First-principles data

| formula | case | theory | tin–sulfur distance [Å] |
|---|---|---|---|
| gaseous SnS⁻ | doublet, anion of: tin monosulfide | ωB97X-D3(BJ) | 2.277 |
| gaseous Sn(SH)⁺ | singlet, cation of: (sulfanyl)tin | ωB97X-D3(BJ) | 2.326 |